First-principles data

bare (110)-oriented molybdenum surface, C atom (bonded to H, 2 C and Mo, and to 2 Mo of the surface) of intact adsorbed Mo(C6H6)2, coverage 0.89 per nm²
functional: r2SCAN ΔSCF on r2SCAN+rVV10 geometries
remark: its lab check passed, but had no case like this; partly dissociated, with a bond stretched by over 18%; at best metastable, as a reacted form is lower
C 1s binding energy (referenced to the Fermi level, calibrated to one measured line): 284.91 eV

low quartz (silicon dioxide), C-for-Si substitution (C_Si), charge +1, spin 1/2, about C1 symmetry, nucleus: Si with 4 O at 1.61 to 1.62 Å, 4.18 Å from the atom with the most spin
functional: PBEsol on HSE06 geometries
∫(ρ↑ − ρ↓) dV over the atom's Voronoi cell: 0.000 electrons

tantalum disilicide (P6222), Ru diffusion by exchange with a vacancy, on Ta's site, paired with a vacancy of Ta
functional: optB86b-vdW on r2SCAN geometries
remark: not checked against measurements
binding energy of the solute–vacancy pair (positive values mean binding): 0.29 eV

the reaction CCHCHCCHO* → CCHCHC* + HCO* on Ir(111)
functional: rev-vdW-DF2
remark: this method missed its lab check
activation barrier relative to the adsorbed reactant: 0.66 eV

fluorine substituting for oxygen in amorphous gallium zinc oxide with Ga:Zn = 5:1, at an O site originally bonded to Ga at 1.83 Å, Ga at 1.86 Å, Ga at 1.93 Å, Fermi level at the conduction band minimum, against ½F2 and ½O2
functional: r²SCAN
remark: a learned potential made the glass; not checked against measurements; one site in one model
formation energy at charge +1: 0.36 eV

surface reaction CH3CH2CHCH* → CH3CHCHCH* + H* on the Si-terminated PtSi(011) surface (axes b < a < c)
functional: RPBE//rev-vdW-DF2
remark: not checked against measurements
reaction energy with each species adsorbed separately: -0.46 eV

bare W(110), Cl atom (bonded to 3 W of the surface; one of 2 alike) of the adsorbed product of the step MoO2Cl* → MoO2* + Cl* (earlier: MoO2Cl2 dissociates at its bond to Cl), coverage 0.88 per nm²
functional: RPBE ΔSCF on r2SCAN+rVV10 geometries
remark: its lab check passed, but had no case like this; the product may have lower forms
Cl 2p3/2 binding energy (referenced to the Fermi level, calibrated to one measured line): 199.66 eV

neutral Xe atom interacting with a neutral Ba atom in vacuum, lowest electronic state found, relative to the separate atoms
functional: scalar-relativistic Hartree-Fock
remark: not checked against measurements
interaction energy at a separation of 2.4 Å: 5.722 eV
interaction energy at a separation of 2.6 Å: 3.305 eV
interaction energy at a separation of 2.8 Å: 1.955 eV
interaction energy at a separation of 3 Å: 1.208 eV
interaction energy at a separation of 3.25 Å: 0.720 eV
interaction energy at a separation of 3.5 Å: 0.475 eV